formula, space group, case, theory, remark, result
Hg3SeTe2, "P3m1, no. 156", "neutral Hg antisite on the Se site (Hg_Se) (site 2 of 2), supercell size: 36 atoms", r2SCAN+D3(BJ)-ATM, doubtful, M_tot per cell 0.000 μB
NbRuAu, Cmcm, -, HSE06, -, electronic density of states near the Fermi level (within about 0.2 eV) 0.332 states/eV per atom
Sr5Mg, -, "(10-10) film, about 12 Å thick ({11-20} on the underlying hexagonal axes)", r²SCAN, doubtful, electronic density of states near the Fermi level (within about 0.2 eV) 0.951 states/eV per atom
hexagonal lutetium(III) hydride, -, -, LDA, -, calculated energy separation between the highest filled and lowest empty states 0.000 eV
(100) ordered Cd0.2Hg0.4Zn0.4Te surface, "C2, no. 5", film thickness 15.0 Å, PET-OMAD-S (machine-learned potential), -, surface energy σ 0.44 J/m²
In3AlGa2Sb6, P31m, -, MACE-MPA-0 (machine-learned potential), -, bulk elastic modulus 44 GPa
MgSc2Sn, "P4/mmm, no. 123", "neutral B in an interstitial position (B_i), supercell size: 32 atoms", MS-B86bl, -, electronic density of states near the Fermi level (within about 0.4 eV) 0.834 states/eV per atom
In3Al4As7, "Cm, no. 8", "neutral As vacancy (V_As) (site 5 of 7), 42 atoms per supercell, pure elements as reference", r²SCAN, doubtful, ΔE_f 2.85 eV